First-principles data

HSE06 (partly with r²SCAN force constants) + T-matrix and Boltzmann transport run on β-Ga2O3 (C2/m), interstitial Li, charge +1, no free-carrier scattering, 1e20 defects/cm³, 300 K, relaxation-time approximation (remark: the same calculation in r2SCAN missed its lab check on dopants that give free carriers; the defect's scattering is probably a little low) finished: frequency below which phonons carry 50% of the heat = 2.1 THz, phonon MFP Λ at κ_cum/κL = 50% = 77 nm
HSE06 (partly with r²SCAN force constants) + T-matrix and Boltzmann transport run on GaInZnO4 (R3m), Co incorporated on the In sublattice, ordered structure, neutral defects at 1 × 10²⁰ cm⁻³, 300 K, RTA (remark: the same calculation in r2SCAN missed its lab check; the real, disordered material conducts heat much less well) finished: frequency below which phonons carry 50% of the heat = 1.7 THz, phonon MFP Λ at κ_cum/κL = 50% = 180 nm